r²SCAN+rVV10 predicts that an unsupported (-111) nanosheet comprising 5 cationic layers of m-HfO2 (P21/c) (bare slab subjected to a biaxial strain of -3%) (remark: this method missed its lab check) has a change from the bulk in the spacing between cation layers 1 and 2 (counted from the surface, mean of both faces) of 1.4 % and a change from the bulk in the spacing between cation layers 2 and 3 (counted from the surface, mean of both faces) of 1.5 %.

r²SCAN+rVV10 gives a freestanding Hf0.5Zr0.5O2 membrane with (101) faces and 8 cation layers, derived from the polar oIII polymorph (Pca2_1) (polarization along c, Hf and Zr on alternating planes, (1×2) surface cell of 74 Å² with 3 OH⁻ bound to the positive side and 3 H⁺ to the negative side) (remark: not checked against measurements) a change from the bulk in the spacing between cation layers 1 and 2 (counted from the polarization's positive face) of -11.0 %, a change from the bulk in the spacing between cation layers 2 and 3 (counted from the polarization's positive face) of 1.6 %, a change from the bulk in the spacing between cation layers 3 and 4 (counted from the polarization's positive face) of -2.0 %, a change from the bulk in the spacing between cation layers 4 and 5 (counted from the polarization's positive face) of 0.9 %, a change from the bulk in the spacing between cation layers 5 and 6 (counted from the polarization's positive face) of -2.5 % and a change from the bulk in the spacing between cation layers 6 and 7 (counted from the polarization's positive face) of 3.4 %.

r²SCAN+rVV10 gives a free-standing (110) film of 5 cation layers cut from polar orthorhombic (Pca21) ZrO2 (polar axis c, bare) (remark: this method missed its lab check) a change from the bulk in the spacing between cation layers 1 and 2 (counted from the face with the higher vacuum level) of -9.3 %, a change from the bulk in the spacing between cation layers 2 and 3 (counted from the face with the higher vacuum level) of 1.9 %, a change from the bulk in the spacing between cation layers 3 and 4 (counted from the face with the higher vacuum level) of 5.3 % and a change from the bulk in the spacing between cation layers 4 and 5 (counted from the face with the higher vacuum level) of -15.1 %.